{"compound": "triclinic C30H30CoF6N6O2", "space_group": "P-1", "method": "r2SCAN+rVV10", "O quadrupolar coupling magnitude [MHz]": 7.51, "highest O NQR frequency [MHz]": 2.04}
{"compound": "tetragonal Sr2ZnGa", "space_group": "P4/mmm", "method": "DFT (r2SCAN)", "Zn quadrupolar coupling magnitude [MHz]": 3.15, "highest Zn NQR frequency [MHz]": 0.944, "principal EFG component V_zz at the Ga site [×10²¹ V/m²]": -3.80, "Ga-site field-gradient asymmetry parameter": 0.00, "Ga quadrupolar coupling magnitude [MHz]": 15.7, "highest Ga NQR frequency [MHz]": 7.86}
{"compound": "KLiSe2", "space_group": "I-42d", "method": "r2SCAN+rVV10", "Li quadrupolar coupling magnitude [MHz]": 0.090, "highest Li NQR frequency [MHz]": 0.045, "principal EFG component V_zz at the Se site [×10²¹ V/m²]": 51.5, "Se-site field-gradient asymmetry parameter": 0.16}
{"compound": "hexagonal YInSeS", "space_group": "P-6m2", "method": "r2SCAN+rVV10", "S quadrupolar coupling magnitude [MHz]": 1.46, "highest S NQR frequency [MHz]": 0.729}
{"compound": "rhombohedral Rb2Mg3CdF12", "space_group": "R-3m", "method": "DFT (r2SCAN)", "Mg quadrupolar coupling magnitude [MHz]": 8.24, "highest Mg NQR frequency [MHz]": 2.42, "principal EFG component V_zz at the Cd site [×10²¹ V/m²]": 5.00, "Cd-site field-gradient asymmetry parameter": 0.00}
{"compound": "tetragonal YFe2B2C", "space_group": "I4/mmm", "method": "DFT (r2SCAN)", "B quadrupolar coupling magnitude [MHz]": 1.49, "highest B NQR frequency [MHz]": 0.747, "principal EFG component V_zz at the C site [×10²¹ V/m²]": -2.50, "C-site field-gradient asymmetry parameter": 0.00}
{"compound": "monoclinic HfZrTiNi4As4", "space_group": "Pm", "method": "DFT (r2SCAN)", "Zr quadrupolar coupling magnitude [MHz]": 25.5, "highest Zr NQR frequency [MHz]": 6.77, "principal EFG component V_zz at the Ti site [×10²¹ V/m²]": -1.92, "Ti-site field-gradient asymmetry parameter": 0.86, "Ti quadrupolar coupling magnitude [MHz]": 11.4, "highest Ti NQR frequency [MHz]": 2.26}
{"compound": "LaCo6Ge6", "space_group": "P6/mmm", "method": "DFT (r2SCAN)", "Co quadrupolar coupling magnitude [MHz]": 20.0, "highest Co NQR frequency [MHz]": 4.29}
{"compound": "rhombohedral CoCmO3", "space_group": "R-3c", "method": "r2SCAN+U", "O quadrupolar coupling magnitude [MHz]": 5.67, "highest O NQR frequency [MHz]": 1.70}
{"compound": "trigonal AgRhIrO6", "space_group": "P-31c", "method": "DFT (r2SCAN)", "O quadrupolar coupling magnitude [MHz]": 4.77, "highest O NQR frequency [MHz]": 1.42}
{"compound": "orthorhombic NiPt6Al", "space_group": "Fmmm", "method": "DFT (r2SCAN)", "Al quadrupolar coupling magnitude [MHz]": 4.02, "highest Al NQR frequency [MHz]": 1.17}
{"compound": "Ag3TeS", "space_group": "R-3", "method": "DFT (r2SCAN)", "S quadrupolar coupling magnitude [MHz]": 33.4, "highest S NQR frequency [MHz]": 16.7}
{"compound": "tetragonal La2TiRh4Ge3", "space_group": "P-4m2", "method": "DFT (r2SCAN)", "Ti quadrupolar coupling magnitude [MHz]": 14.1, "highest Ti NQR frequency [MHz]": 3.02}
{"compound": "YBi2Cu2O4Se2", "space_group": "I4/mmm", "method": "DFT (r2SCAN)", "O quadrupolar coupling magnitude [MHz]": 3.99, "highest O NQR frequency [MHz]": 1.06, "principal EFG component V_zz at the Se site [×10²¹ V/m²]": -6.41, "Se-site field-gradient asymmetry parameter": 0.00}
{"compound": "monoclinic C7H5ClN2O", "space_group": "P21/c", "method": "r2SCAN+rVV10", "Cl quadrupolar coupling magnitude [MHz]": 67.8, "highest Cl NQR frequency [MHz]": 33.9}
{"compound": "monoclinic NiGeSe", "space_group": "P21/c", "method": "DFT (r2SCAN)", "Ge quadrupolar coupling magnitude [MHz]": 50.9, "highest Ge NQR frequency [MHz]": 8.35, "principal EFG component V_zz at the Se site [×10²¹ V/m²]": -5.82, "Se-site field-gradient asymmetry parameter": 0.40}
{"compound": "tetragonal HfTa2Al2", "space_group": "P4/mbm", "method": "DFT (r2SCAN)", "Ta quadrupolar coupling magnitude [MHz]": 1143, "highest Ta NQR frequency [MHz]": 245, "principal EFG component V_zz at the Al site [×10²¹ V/m²]": 0.77, "Al-site field-gradient asymmetry parameter": 0.13, "Al quadrupolar coupling magnitude [MHz]": 2.73, "highest Al NQR frequency [MHz]": 0.815}
{"compound": "cubic NaAlSiO4", "space_group": "P213", "method": "DFT (r2SCAN)", "Al quadrupolar coupling magnitude [MHz]": 1.70, "highest Al NQR frequency [MHz]": 0.511, "principal EFG component V_zz at the Si site [×10²¹ V/m²]": -0.78, "Si-site field-gradient asymmetry parameter": 0.00}
{"compound": "Zn2InGa4", "space_group": "Immm", "method": "DFT (r2SCAN)", "In quadrupolar coupling magnitude [MHz]": 63.4, "highest In NQR frequency [MHz]": 9.87, "principal EFG component V_zz at the Ga site [×10²¹ V/m²]": 4.69, "Ga-site field-gradient asymmetry parameter": 0.03, "Ga quadrupolar coupling magnitude [MHz]": 19.4, "highest Ga NQR frequency [MHz]": 9.69}
{"compound": "BaAu2Ge2", "space_group": "I4/mmm", "method": "DFT (r2SCAN)", "Ge quadrupolar coupling magnitude [MHz]": 42.7, "highest Ge NQR frequency [MHz]": 7.11}
{"compound": "monoclinic Na3ScSb2Te6", "space_group": "C2/m", "method": "r2SCAN+rVV10", "Sb quadrupolar coupling magnitude [MHz]": 2.95, "highest Sb NQR frequency [MHz]": 0.885}
{"compound": "hexagonal Cs2TiGe3O9", "space_group": "P63/m", "method": "DFT (r2SCAN)", "Ti quadrupolar coupling magnitude [MHz]": 8.10, "highest Ti NQR frequency [MHz]": 1.74, "principal EFG component V_zz at the Ge site [×10²¹ V/m²]": 9.00, "Ge-site field-gradient asymmetry parameter": 0.89, "Ge quadrupolar coupling magnitude [MHz]": 42.7, "highest Ge NQR frequency [MHz]": 6.64}
{"compound": "DyCo3B2", "space_group": "P6/mmm", "method": "DFT (r2SCAN)", "B quadrupolar coupling magnitude [MHz]": 0.216, "highest B NQR frequency [MHz]": 0.108}
{"compound": "triclinic Na2InVCl6", "space_group": "P1", "method": "r2SCAN+U+rVV10", "V quadrupolar coupling magnitude [MHz]": 8.75, "highest V NQR frequency [MHz]": 1.85}